First-principles data

Task: estimate the r2SCAN result for wurtzite Al0.75Sc0.25N with Ca on 2.08% of the cation sites and Hf on 2.08% of the cation sites (stress-free, one quasi-random Al34Sc12HfCaN48 cell, single domain) (remark: the same calculation in r2SCAN+rVV10 missed its lab check).
Answer: piezoelectric charge constant d33 14.5 pm/V, piezoelectric charge constant d31 -5.5 pm/V, piezoelectric charge constant d15 -2.8 pm/V and d$_{33}$,f of a substrate-clamped film along the c axis 8.87 pm/V